DFT results

When Ca+Hf co-substituted AlN in the zinc blende structure (cation site fractions: Ca 25%, Hf 25%) (zero stress, one Al₂₄Ca₁₂Hf₁₂N₄₈ special quasirandom structure (SQS)) is calculated with r2SCAN+rVV10 (remark: not checked against measurements), the energy difference from the wurtzite phase, E − E_wurtzite is 143.3 meV per formula unit. We ran r2SCAN+rVV10 on rock salt Al0.67Sc0.33N with compensating vacancies on 2.08% of the cation sites and compensating vacancies on 2.08% of the N sites (zero stress, one Al₃₁Sc₁₆N₄₇ special quasirandom structure (SQS)) (remark: this method missed its lab check) and found that its energy difference from the wurtzite phase, E − E_wurtzite is 60.8 meV per formula unit.